Simulation summary

formula	system	theory	remark	result
substitutional P at the Si site 2.5 Å below the Ni/Si-terminated NiSi(111) surface	axis convention b < a < c	rev-vdW-DF2	this method missed its lab check on pure metals	energy change on replacing one silicon atom with phosphorus drawn from gaseous PH3 less 3/2 H2, the removed atom going to solid silicon -0.21 eV; E_seg (vs. equivalent site 4.9 Å deep, negative when this site is preferred) -0.05 eV
H in place of one Si atom 3.1 Å below the Si-terminated C54-TiSi2(111) surface	axes a < b < c, H sits at the side of the vacancy, whose formation is included	rev-vdW-DF2	this method missed its lab check on pure metals; the clean surface is partly reconstructed	substitution energy (H taken from gaseous ½ H2, Si returned to solid Si) 1.49 eV; E_seg (vs. equivalent site 4.4 Å deep, negative when this site is preferred) -0.38 eV
substitutional Sn at the Ir site 2.3 Å below the Al/Ir-terminated IrAl(110) surface	-	RPBE on rescaled rev-vdW-DF2 geometries	the same calculation in rev-vdW-DF2 missed its lab check on pure metals	impurity formation energy E_form for Sn in place of Ir, relative to the elemental solids α-Sn and Ir 2.92 eV; E_seg (vs. equivalent site 4.4 Å deep, negative when this site is preferred) -1.08 eV
Cu in place of one Si atom 4.2 Å below the Si-terminated TaSi2(10-12) surface	-	rev-vdW-DF2	this method missed its lab check on pure metals	substitutional formation energy E_form (Cu supplied by solid copper, Si removed to solid silicon) 1.28 eV
substitutional S (Si site, 2.6 Å deep) in Si-terminated RhSi(011) (MnP prototype)	axis convention b < a < c	BEEF-vdW on rescaled rev-vdW-DF2 geometries	the same calculation in rev-vdW-DF2 missed its lab check on pure metals	S_Si defect formation energy with chemical potentials from gas-phase H2S minus H2 for S and the elemental solid for Si 1.73 eV
Ni substituting for one W atom at a depth of 5.1 Å in Si-terminated tetragonal WSi2(112)	-	RPBE on rescaled rev-vdW-DF2 geometries	the same calculation in rev-vdW-DF2 missed its lab check on pure metals	E_f(Ni_W) referenced to solid W and FM bulk Ni 1.29 eV
single S-for-Si substitution in the terminating Co/Si plane of CoSi(100)	S shifts off the site during geometry optimization	rev-vdW-DF2	this method missed its lab check on pure metals; the clean slab may be magnetic	S_Si defect formation energy with chemical potentials from gas-phase H2S minus H2 for S and the elemental solid for Si -0.22 eV
Mg-doped Ir(111) (one substitutional Mg in the topmost layer)	-	r2SCAN+rVV10 on rescaled rev-vdW-DF2 geometries	the same calculation in rev-vdW-DF2 missed its lab check on pure metals	substitutional formation energy E_form (Mg supplied by solid magnesium, Ir removed to solid iridium) -1.55 eV; E_seg (vs. equivalent site 4.4 Å deep, negative when this site is preferred) -0.97 eV